Calculations on H atom transfer from adsorbed CH3CCH to the Al-terminated Al3Ta(110) surface, leaving CH3CC* with r2SCAN+rVV10//rev-vdW-DF2 (remark: not checked against measurements) yield a reaction energy (each species adsorbed separately) of 0.64 eV. With rev-vdW-DF2, we obtain for subsurface interstitial O under the Al/Co-terminated CoAl(110) surface (1.5 O atoms/nm², most stable site up to 2.15 Å deep) a largest displacement of a host atom of 0.62 Å and a strain energy of the host lattice of 1.05 eV. Calculations on the etch step (*O)2SiF2 + MeOH(g) → (*O)SiF2(OCH3) + *OH (MeOH breaking the Si-O back bond) on α-quartz SiO2(0001) with 9.7 geminal silanols per nm² (1.44 nm² cell) with r2SCAN+rVV10 yield a highest occupied level of the slab (before the step, relative to vacuum) of -8.17 eV, a lowest unoccupied level of the slab (before the step, relative to vacuum) of -1.95 eV and a change in the cell's outward dipole (at the transition state, from the surface before the step) of 0.26 e Å. Calculations on the etch step (*Si)SiF3 + HF(g) + NH3(g) → *SiH + NH3(g) + SiF4(g) (HF breaking the last Si-Si back bond, with NH3 as the proton's relay; once the site has reacted with 2 HF) on (110) surface of silicon with every outermost atom terminated by a single hydrogen atom (computational cell spanning 1.25 nm² in the surface plane) with transition-state theory on rev-vdW-DF2//r2SCAN+rVV10 (remark: r2SCAN+rVV10 missed its lab check on barriers) yield a log10 of the rate constant of crossing the barrier in s⁻¹ (from an intermediate, 25 °C) of 6.3, a log10 of the rate constant of crossing the barrier in s⁻¹ (from an intermediate, 250 °C) of 9.5 and a log10 of the rate constant of crossing the barrier in s⁻¹ (from an intermediate, 600 °C) of 11.2. With transition-state theory on RPBE with r2SCAN+rVV10's prefactor, we obtain for a single Pt adatom on Pt(111) with 3% in-plane biaxial compression (remark: not checked against measurements) a rate per path of hopping in the easiest direction (25 °C) of 1.1e+08 s⁻¹, a rate per path of hopping in the easiest direction (100 °C) of 7.7e+08 s⁻¹, a rate per path of hopping in the easiest direction (250 °C) of 7.4e+09 s⁻¹ and a rate per path of hopping in the easiest direction (400 °C) of 2.6e+10 s⁻¹. With scalar-relativistic r2SCAN, we obtain for an isolated neutral Cr–Cu atom pair (lowest electronic state found, unrestricted calculation) an expectation value of S² (2 Å apart) of 8.85 and an expectation value of S² (2.2 Å apart) of 8.88. With RPBE//rev-vdW-DF2, we obtain for NbBr3* on Si-terminated NbSi2(10-12) (remark: the same calculation in rev-vdW-DF2 missed its lab check on binding energies; the surface itself rearranges) a harmonic free energy of adsorption at 10 Pa (200 °C) of -1.58 eV, a harmonic free energy of adsorption at 10 Pa (300 °C) of -1.27 eV and a harmonic free energy of adsorption at 10 Pa (400 °C) of -0.97 eV. Calculations on the reaction Al-O + NH3 → Al-NH2 + H-O of one molecule with one Al-O bond in Al2O3 (amorphous) (single reaction site picked for a low TS: breaking bond 1.83 Å, first shell of attacked Al 5 O, first shell of leaving O 3 Al, angles to the bond at leaving atom 118° and 148°) with r2SCAN on r2SCAN+rVV10 geometries (remark: barely checked against measurements; a learned potential made the glass; other bonds change too; probably about 0.2 eV too low, to judge by coupled cluster on molecules; the search is unsure in glasses with a metal) yield an activation barrier (from the molecule's lowest state beside the bond) of 0.82 eV. With r2SCAN+rVV10, we obtain for the Ga2Se3 analogue of monolayer α-In2Se3 (uniform polarization reversal at fixed lattice, starting with the fourfold metal below and sixfold above, s is the path length over all atoms) (remark: not checked against measurements) an energy relative to the start at s = 0.29 Å of 5.1 meV per 5-atom cell, an energy relative to the start at s = 0.68 Å of 20.7 meV per 5-atom cell, an energy relative to the start at s = 1.07 Å of 37.0 meV per 5-atom cell, an energy relative to the start at s = 1.43 Å of 42.1 meV per 5-atom cell, an energy relative to the start at s = 1.65 Å of 40.8 meV per 5-atom cell and an energy relative to the start at s = 1.98 Å of 37.5 meV per 5-atom cell. Calculations on an isolated neutral C–Mo atom pair (collision treated classically, repulsive wall only, lowest state found, as a function of relative translational energy) with scalar-relativistic PBE0 (remark: not checked against measurements) yield a momentum-transfer cross section (at 100 eV) of 2.39 Å², a momentum-transfer cross section (at 300 eV) of 1.44 Å², a momentum-transfer cross section (at 1000 eV) of 0.677 Å² and a momentum-transfer cross section (at 3000 eV) of 0.296 Å². With r2SCAN+rVV10, we obtain for pentanenitrile adsorbed on bare W(110) slab (cell footprint 1.13 nm²) a shortest distance from the molecule's N to the surface's W of 2.01 Å, a shortest distance from the molecule's C to the surface's W of 2.19 Å, an elongation of the molecule's most stretched C-N bond on adsorption of 20 % and a net Bader charge of the adsorbed molecule of -1.48 e. Calculations on gaseous AlMe(NHMe)⁻ (singlet, anion of: methyl(methylamido)aluminium) with ωB97X-D3(BJ) yield a Hirshfeld charge on the Al atom of -0.20 e, a Hirshfeld charge on the methyl ligand of -0.40 e and a Hirshfeld charge on the methylamido ligand of -0.40 e.